Computed values

When the IrZnGa (010) surface in Fdd2 is calculated with r²SCAN, the workfunction is 4.83 eV.
When the Ni2V8O15 (10-2) surface in C2/c is calculated with r²SCAN, the workfunction is 4.09 eV.